Simulation summary

Calculations on the Mg–vacancy complex (Mg_B–V_N) in cubic BN (charge +1, spin 1/2, about C3v symmetry, nucleus: B with 4 N at 1.55 to 1.57 Å, 2.58 Å from the atom with the most spin, mean of 3 alike) with DD-PBE0 on HSE06 geometries yield an isotropic ¹¹B hyperfine coupling a of 3.31 MHz, an axial ¹¹B hyperfine coupling b (A∥ = a + 2b) of 0.73 MHz and a net spin on the atom (in its Voronoi cell) of 0.003 electrons. With DD-PBE0 on HSE06 geometries, we obtain for the B–F complex (B_Si–F_O) in Si2N2O (Cmc21, no. 36) (charge -1, spin 1/2, about C1 symmetry, nucleus: B with 3 N at 1.47 to 1.49 Å, part of the defect, 3.5 Å from the atom with the most spin) (remark: this charge is never the stable one) an isotropic ¹¹B hyperfine coupling a of -0.63 MHz, an axial ¹¹B hyperfine coupling b (A∥ = a + 2b) of 0.93 MHz, a quadrupole coupling eQVzz/h of ¹¹B of 3.41 MHz and a net spin on the atom (in its Voronoi cell) of 0.021 electrons.